DFT results

Formula & Space group & Method & Remark & Surface energy per unit area [J/m2] & measured \\
\hline
cubic barium difluoride(111) surface & Fm-3m & r²SCAN & - & 0.35 & surface energy 0.28 J/m² ((111) face, extrapolated to 0 K, cleavage or contact angle) \\
Ag8PbMg16HgGa6S32(001) surface & P-42m & r²SCAN & may be polar & 0.73 & - \\